ωB97X-D3(BJ) predicts that the post-reactive complex for VCl4 + AlH(CH3)2 → VHCl3 + Al(CH3)2Cl (ligand exchange, gas phase) (2S+1 = 2) has a distance between the Al and Cl atoms that become bonded in the reaction of 2.29 Å and a MBO(Al–Cl) for the bond formed during the reaction of 0.60.
ωB97X-D3(BJ) predicts that the PtCl2(CO)2 + Al(C2H5)3 → Pt(C2H5)Cl(CO)2 + Al(C2H5)2Cl TS (ligand exchange, gas phase) (reaction path with 2S+1 = 1) has a r(Al–Cl) for the bond being formed of 2.32 Å and a Mayer bond order of the incipient Al···Cl bond of 0.52.
ωB97X-D3(BJ) gives an intermediate of the gas-phase ligand exchange WCl6 + Al(N(CH3)2)3 → W(N(CH3)2)Cl5 + Al(N(CH3)2)2Cl (in the singlet state, with the new bonds and those yet to be cleaved) a distance between the Al and Cl atoms that become bonded in the reaction of 2.24 Å and a MBO(Al–Cl) for the bond formed during the reaction of 0.69.